Computed values

crystal, case, method, remark, result
"MgO (100) surface, no adsorbates", "ligand transfer O* + PF5 → O-PF4* + F*, which hands F to a top Mg atom (originally bonded to 5 O), surface area of 1.41 nm² per cell", RPBE//r²SCAN+rVV10, not checked against measurements; a halogen has also taken the site of a surface O, "product energy relative to the isolated reactants, at the most favourable site found -1.79 eV"
CHNH2* → CNH2* + H* over the clean Al-terminated D023-ZrAl3(110) surface, -, optB88-vdW//rev-vdW-DF2, not checked against measurements, "reaction energy E_rxn, non-interacting separate adsorbates 0.16 eV"